1. Ga vacancy near the Al2O3/As-terminated In0.5Ga0.5As(001) interface, 5.4 Å into the In0.5Ga0.5As from interface 1, the upper As-terminated (001) face of In0.5Ga0.5As against Al2O3, at a site bonded to 4 As, Fermi level at the VBM of In0.5Ga0.5As, against α-Ga: HISS (remark: one site in one model; the defect moves or rebonds away from this site; not converged with the cell's size; a hybrid's energy for a metal is a doubtful reference; not checked against measurements) formation energy (q = 0) 3.60 eV
2. amorphous gallium zinc oxide with an atomic Ga:Zn ratio of 5:1, Ga atom (neighbours O at 1.82, 1.84, 1.87 and 1.93 Å; nearest metal Ga at 3.03 Å; 3.8 Å from the defect) at an O vacancy holding one H (charge 0; as H on metal; the missing O was bonded to 3 Ga; nearest metals Ga at 1.8 Å, Ga at 1.9 Å, Ga at 2.5 Å, Ga at 3.0 Å and Zn at 3.0 Å): r²SCAN (remark: not checked against measurements; a learned potential made the glass; this method's Ga and In couplings were 30 to 70% too small in two measured radicals; the isotropic part lacks core polarization; this form is never the stable one in HSE06) Ga-69 isotropic HFCC -30.3 MHz, smallest-magnitude principal component of the ⁶⁹Ga HFC tensor -27.4 MHz, principal ⁶⁹Ga HFCC (middle in magnitude) -31.4 MHz, largest-magnitude principal value of the ⁶⁹Ga hyperfine tensor -32.2 MHz
3. Be/Ge co-substituted wurtzite AlN with cation-site fractions of 4.17% Be and 4.17% Ge, stress-free, one quasi-random Al44Be2Ge2N48 cell, lowest unconstrained path found for polarization reversal in 48 formula units: HSE06 on r²SCAN+rVV10 geometries (remark: not checked against measurements) polarization switching barrier 89.2 meV per formula unit
4. bare GaN(10-10), band of the antisymmetric Ga-N stretch of N bonded to three Ga and Hf (mixed with the symmetric Hf-N stretch of N bonded to three Ga and Hf; the highest in wavenumber of 3 such; one mode per cell) at the reacting site after the step Hf(NMe2)4 → Hf(NMe2)3* + NMe2*, 1.0 nm² cell: r²SCAN+rVV10 (remark: the product may have lower forms) harmonic frequency 742 cm^-1, harmonic wavenumber after deuteration (H → D) 741 cm^-1
5. SiH2Cl2 on Si-terminated IrSi(011) (cell axes b < a < c) pre-covered with 8.9 Cl/nm², 1.57 nm² cell: r²SCAN+rVV10//rev-vdW-DF2 (remark: the same calculation in rev-vdW-DF2 missed its lab check on clean surfaces) binding energy to the surface (negative if bound) -0.38 eV
6. orthorhombic titanium silicide (TiSi2) [Cmcm], V_Ti–Br complex, Br next to 8 Si: r²SCAN smallest ħω of the three localized Br modes in a rigid host lattice 17 meV, Br LVM energy (middle of 3 modes, fixed host) 17 meV, highest vibrational mode energy ħω of Br (host atoms fixed) 24 meV
7. cubic CoAl intermetallic [Pm-3m], freestanding [100]-oriented nanowire, 2.11 nm in diameter,, 88 atoms per repeat, as Al44Co44: r²SCAN on rescaled PBEsol geometries (remark: another spin state competes) DOS at E_F 0.286 states/(eV atom)
8. clean monoclinic HfO2(001) slab, surface Hf atom (bonded to 6 O; 0.8 Å below the adsorbate-free surface's top heavy atom) beside intact adsorbed CHF3, coverage 0.95 per nm²: r²SCAN ΔSCF on r²SCAN+rVV10 geometries (remark: its lab check passed, but had no case like this; the surface is metastable, as it has a lower form; a bond of the surface opens; less sure for a transition metal in a compound) Hf 4f7/2 relative binding energy (substrate line set to zero) -0.21 eV, initial-state Hf 4f7/2 chemical shift referenced to the substrate signal -0.39 eV, final-state relaxation term in BE(Hf 4f7/2) − BE(substrate Hf 4f7/2) 0.18 eV
9. a-Al2O3/a-InGaZn4O7 stack, interstitial O (charge -2; 2.2 Å into the amorphous InGaZn4O7 from the interface; nearest its centre are O at 0.0 Å, In at 2.1 Å and In at 2.1 Å) in a stack: PBEsol on HSE06 geometries (remark: atoms' shifts narrowly missed their lab check; one small model of the interface; includes a wider rearrangement of the stack) initial-state In 3d core-level shift (CLS) in binding energy due to the defect for a single atom at 2.1 Å from its centre (3rd highest in value of 3 inequivalent sites there) -0.78 eV, defect-induced In 3d BE shift without final-state effects (one atom 2.1 Å from the defect center, 2nd highest signed value of the 3 site types there) -0.65 eV, defect-induced In 3d XPS binding energy shift in the initial-state approximation for the one atom of the highest-valued of 3 types located 2.1 Å from the center of the defect -0.48 eV, defect-induced chemical shift of the oxygen 1s binding energy (initial state, one atom, lower-valued of 2 environments at 2.7 Å from the defect centre) -1.24 eV, initial-state ΔBE(O 1s) due to the defect (single atom, higher ΔBE of 2 site types 2.7 Å from defect center) -0.65 eV, defect-induced O 1s BE shift in the initial-state approximation (one atom, 2.8 Å from the defect center) -0.53 eV
10. elementary step SiBr2CH3* + * → SiBrCH3* + Br* on W(110): rev-vdW-DF2 (remark: this method missed its lab check; further bonds break past the saddle; the top lies below the separated reactants or products) forward barrier E_a,fwd, referenced to the adsorbed reactant 0.01 eV
11. an interstitial H2 molecule in amorphous In-Ga oxide (In:Ga = 1:2), mean over sites beside voids: HISS (remark: a learned potential made the glass; not checked against measurements) lowest single-hop diffusion barrier for H2 (q = 0) 0.91 eV
12. tetragonal SrTiO3 [I4/mcm], Ni on Ti's site, charge -1, spin 1/2, about C1 symmetry, nucleus: Ti with 6 O at 1.89 to 2.04 Å, 3.89 Å from the atom with the most spin: HSE (remark: not checked against measurements; some of the distortion may be the host's own; the sign means little, as η is near 1) nuclear quadrupole coupling constant C_Q of ⁴⁷Ti 4.24 MHz, nuclear quadrupole coupling asymmetry η 0.95
13. aqueous reaction of water with the TiO2 model cluster TiF3-OTi(OH)3 that breaks the Ti–O bond, 3 further explicit waters, in pure water, hydrolysis: B3LYP-D4/C-PCM (remark: this method missed its lab check; the metal has fewer neighbors than in many solids, so may react far more easily than its film; the metal may hold too few waters; ωB97M-V's barriers on metals are below measured ones; forms with a further bridge, which can be much lower, were left out) Gibbs energy change at 25 °C on going from the structure at the foot of the ωB97M-V barrier to the one at its top 44.1 kJ/mol
14. Sb impurity at the bcc-Mo Σ19(116)[1-10] STGB, most stable interstitial site, one solute atom per 0.61 nm²: r²SCAN (remark: this method missed its lab check) energy change on moving the solute from a substitutional site in bulk Mo to the segregation site -0.67 eV
15. amorphous In-Ga-Zn oxide (In:Ga:Zn = 10:1:1), O atom (bonded to 4 In; to 3 In without the defect; 3.15 Å from the defect) at interstitial H (charge -1; as a hydroxyl; nearest metals Ga at 2.4 Å, In at 2.6 Å, In at 2.7 Å, In at 2.7 Å and In at 3.2 Å): LAK on r²SCAN geometries (remark: such values missed their lab check; a learned potential made the glass; metals trap two of the electrons, and in HSE06 such forms are almost never as stable as charge +1; includes a lasting rearrangement of the glass) electric quadrupole coupling constant C_Q of the O-17 nucleus 1.65 MHz
16. CHCHCHCHCH on Ir(100): rev-vdW-DF2 (remark: some starts fell apart, so it may be short-lived) nearest surface Ir distance from adsorbate C 2.03 Å, length of the longest C-C bond within the adsorbed species 1.51 Å
17. short-circuited TiN(111)/Hf0.5Zr0.5O2(001)/TiN(111) capacitor with a polar Pca2_1 film and Ti-terminated electrodes, 8 cation planes thick, ordered alloy, rock-salt TiN strained to fit the film, abrupt single-domain model, polarization counted from cubic fluorite, with Ru in place of the metal of the electrode's first plane at its top interface, polarized away from the top interface, at the interface that the polarization points away from: r²SCAN+rVV10 (remark: not checked against measurements; the film became distorted at an interface; the film reconstructed here) surface density of contacts between the film's O and the electrode's Ru 22.7 per nm², length of the shortest contact between oxygen in the film and ruthenium in the electrode 2.15 Å, ⟨d⟩ of O(film)–Ru(electrode) contacts 2.26 Å, surface density of contacts between the film's Zr and the electrode's Ru 11.4 per nm², length of the shortest contact between zirconium in the film and ruthenium in the electrode 2.71 Å, ⟨d⟩ of Zr(film)–Ru(electrode) contacts 3.30 Å
18. the aqueous cleavage of the Si-O bond of Si(OH)2-O in the ring Si(OH)2O(SiH2O)4 (a cluster model of SiO2) by HF2⁻, 3 further explicit waters, etchant at 1 mol/L, associative path: ωB97M-V/SMD//B3LYP-D4 (remark: this method missed its lab check; no saddle was found, so a constrained structure stands in for it) relative electronic energy of transition state 2 (Si-O scission and H transfer, separated reactants as zero) -25.9 kJ/mol
19. aqueous [WOF5(OH)]³⁻, pentagonal bipyramidal, doublet: B3LYP-D4/C-PCM with no outer waters bond distance d(O–H) for the H with the most positive atomic charge 0.970 Å, ZPVE 65.7 kJ/mol, coordination number of W 7
20. amorphous indium zinc oxide with an atomic In:Zn ratio of 1:1, O atom (bonded to 1 In and 3 Zn; 2.94 Å from the defect) at an O vacancy holding one H (charge -1; as H on metal; the missing O was bonded to 3 In; nearest metals In at 2.1 Å, In at 2.2 Å, In at 2.3 Å, Zn at 3.1 Å and Zn at 3.2 Å): r²SCAN (remark: such values missed their lab check; a learned potential made the glass; it may ionize in a larger cell; metals trap two of the electrons, and in HSE06 such forms are almost never as stable as charge +1; the sign means little, as η is near 1) electric quadrupole coupling constant C_Q of the O-17 nucleus 1.56 MHz, asymmetry parameter of the nuclear quadrupole interaction 0.90
21. WZ Zn0.67Mg0.33O(0001) between N-terminated MoN(0001) plates with no voltage across them, 8 cation planes thick, ordered alloy with zigzag chains of the rarer cation, NiAs-type MoN strained to fit the film, abrupt single-domain model: LDA on r²SCAN+rVV10 geometries (remark: not checked against measurements; an electrode reconstructed; carriers spilled into the film in r2SCAN+rVV10, so barriers and fields reflect a pinned band edge, not the interface) through-thickness electric field in the film (positive along P, negative against it) -3.0 MV/cm
22. 4H-SiC [P63mc], interstitial Mo, 4H polytype, charge +2, spin 1, about Cs symmetry, nucleus: C with 4 Si at 1.86 to 2.07 Å and 1 Mo at 2.13 Å, 2.13 Å from the atom with the most spin: HSE (remark: the ground state is unsure) ¹³C hyperfine tensor eigenvalue with the smallest absolute value 5.20 MHz, intermediate-magnitude principal value of the ¹³C hyperfine tensor -5.30 MHz, largest-magnitude principal value of the ¹³C hyperfine tensor 6.60 MHz, core contribution to A_iso(¹³C) -9.33 MHz
23. the reaction 1/2 [RhCl(CO)2]2(g) + 1/6 B2H6(g) → Rh(s) + 1/3 BCl3(g) + 2 CO(g) + 1/2 H2(g): RPBE//rev-vdW-DF2 (remark: this method missed its lab check, putting depositions too far uphill) Gibbs free energy of reaction at 200 °C and 1 bar partial pressure of each gas -0.26 eV
24. fluorinated wurtzite ZnO(10-10), with 11.9 F per nm², Cl atom (in ClH2Si; bonded to Si) of reacted SiH2Cl2 (split into ClFH2Si (with F from the slab, with no bond to the surface) and Cl (on Zn)), coverage 0.75 per nm²: PBEsol ΔSCF on r²SCAN+rVV10 geometries (remark: its lab check passed, but had no case like this; the surface is metastable, as it has a lower form; other products may be lower) Cl 2p3/2 binding energy (referenced to the vacuum level of the adsorbate-free surface, calibrated to one measured line) 206.13 eV